Calculated properties

r²SCAN on r²SCAN+rVV10 geometries predicts that an Al atom (bonded to 3 C, and to O of the surface) of intact adsorbed AlEt3 on bare anatase TiO2(101) (coverage 0.86 per nm²) (remark: at best metastable, as a reacted form is lower) has a Bader effective charge of aluminum in the ground state of 2.31 e, a Bader atomic charge q(Al) in the core-hole final state, hole charge counted of 2.40 e and a Bader electrons gained by the adsorbate upon core-hole creation (overestimates the charge transfer) of 0.24.